With r2SCAN+rVV10, we obtain for cubic C (111) on orthorhombic MgB<sub>4</sub> (100) a shortest distance across of 1.66 Å.